Simulation summary

When Si-site W at the commensurate tetragonal WSi2(110)/TiN(111) heterointerface, Ti-terminated on the TiN side (antisite areal density 1/0.71 nm⁻², 4:9 coincidence-site supercell, twisted by 0.2°, with 1.2% and 0.4% strain on TiN) is calculated with r2SCAN (remark: not checked against measurements; an idealized interface, with no sites tried inside the TiN; the conductor would break within itself first), the free-surface segregation energy from a substitutional site in bulk WSi2 (negative if bound) (antisite atom on the TiN fracture surface) is 0.24 eV.